Simulation summary

Compound, Symmetry, Functional, Result
BrClHLi, "Cm, #8", r2SCAN+rVV10, field gradient Vzz (Li) 0.052 ×10²¹ V/m²; field gradient's asymmetry (Li) 0.81; quadrupole coupling size (Li) 0.050 MHz; highest NQR line (Li) 0.028 MHz; field gradient Vzz (H) 1.89 ×10²¹ V/m²; field gradient's asymmetry (H) 0.01
Sr2CdI6, P-31m, DFT-HSE06, theoretical least direct gap 3.41 eV; theoretical band gap with spin-orbit coupling 3.13 eV; theoretical least direct gap with spin-orbit coupling 3.13 eV